With DFT-r2SCAN, we obtain for Zr$_3$Cd (space group I4/mmm, No. 139) (spin-restricted) a crystal density of 7.25 g/cc and an electronic density of states at the Fermi level N(E$_F$) of 0.605 per eV per atom. Calculations on Ti$_2$ReGe$_2$ (space group P4/mbm, No. 127) with DFT-r2SCAN yield a crystal density of 9.32 g/cc, an atomisation energy per atom of 5.42 eV per atom and an electronic density of states at the Fermi level N(E$_F$) of 0.546 per eV per atom. With optB86b-vdW, we obtain for tantalum tetratelluride (space group P4/mcc, No. 124) a crystal density of 7.79 g/cc, an energy above the convex hull of competing phases of -8 meV per atom and an electronic density of states at the Fermi level N(E$_F$) of 0.33 per eV per atom. With DFT-r2SCAN, we obtain for Sr$_2$Zn$_2$As$_3$ (space group C2/m, No. 12) a crystal density of 5.25 g/cc, an energy above the convex hull of competing phases of -2 meV per atom and an atomisation energy per atom of 3.12 eV per atom. With r2SCAN+rVV10, we obtain for K$_3$Au$_3$P$_2$ (space group R$\bar{3}$m, No. 166) a crystal density of 6.16 g/cc and an atomisation energy per atom of 3.20 eV per atom. With r2SCAN+rVV10, we obtain for CsNaB$_2$Se$_6$ (space group P1, No. 1) a crystal density of 4.09 g/cc, an energy above the convex hull of competing phases of 24 meV per atom and an atomisation energy per atom of 3.67 eV per atom. With r2SCAN+U+rVV10, we obtain for CdMn$_2$Br$_6$ (space group P$\bar{3}$1m, No. 162) a crystal density of 4.70 g/cc and an energy above the convex hull of competing phases of 3 meV per atom. With DFT-r2SCAN, we obtain for Rb$_2$Ag$_3$P$_2$ (space group P3m1, No. 156) a crystal density of 4.51 g/cc and an atomisation energy per atom of 2.67 eV per atom. Calculations on sodium tetraiodoindate (space group Pmn2$_1$, No. 31) with r2SCAN+rVV10 yield a crystal density of 4.27 g/cc, an energy above the convex hull of competing phases of 28 meV per atom and an atomisation energy per atom of 2.47 eV per atom. With r2SCAN+D4, we obtain for AgH$_2$F$_3$ (space group Immm, No. 71) a crystal density of 3.76 g/cc and an energy above the convex hull of competing phases of 39 meV per atom. Calculations on YNi4Be (space group P-6m2) with r2SCAN+rVV10 yield a crystal density of 7.26 g/cc, an atomisation energy per atom of 4.97 eV per atom and an electronic density of states at the Fermi level N(E$_F$) of 0.801 per eV per atom. With DFT-r2SCAN, we obtain for CeThRu$_4$B$_4$ (space group F222, No. 22) a crystal density of 9.21 g/cc, an energy above the convex hull of competing phases of -4 meV per atom, an atomisation energy per atom of 6.61 eV per atom and an electronic density of states at the Fermi level N(E$_F$) of 0.53 per eV per atom. With DFT-r2SCAN, we obtain for orthorhombic praseodymium scandium oxide a crystal density of 5.91 g/cc and an energy above the convex hull of competing phases of -60 meV per atom. Measurements on it find a density of 5.965 g/cm³ (perovskite, from unit-cell volume). With r2SCAN+rVV10, we obtain for CsCaCl3 (space group I4/mcm) a crystal density of 3.00 g/cc and an atomisation energy per atom of 4.08 eV per atom. In the lab, CsCaCl3 (Pm-3m) shows a density of 2.9 g/cm³. With r2SCAN+rVV10, we obtain for RbF2 (space group I4/mmm) a crystal density of 3.67 g/cc, an energy above the convex hull of competing phases of -45 meV per atom and an atomisation energy per atom of 2.95 eV per atom. Calculations on LaRhH$_3$ (space group Cmcm, No. 63) with DFT-r2SCAN yield a crystal density of 6.93 g/cc, an energy above the convex hull of competing phases of 0 meV per atom, an atomisation energy per atom of 3.91 eV per atom and an electronic density of states at the Fermi level N(E$_F$) of 0.10 per eV per atom.